SiO2(101) (α-cristobalite) with a surface hydroxyl density of 4.9 nm⁻² in the form of single silanols, etch step (*O)3SiF + HF(g) + H2O(g) → (*O)2SiF2 + *OH + H2O(g) (HF breaking the Si-O back bond, with H2O as the proton's relay; biaxially strained by +4%), lateral cell area of 1.76 nm² | r²SCAN+rVV10 (remark: not checked against measurements) | total co-adsorption energy of the two molecules in the initial state, negative for binding -1.43 eV | ΔE (separated reactants → separated products) -0.41 eV | energy of the separated products relative to the separated reactants, at the most favourable site found -0.55 eV | reaction energy before product desorption, relative to the separated reactants -1.09 eV | E_des of the gaseous product 0.68 eV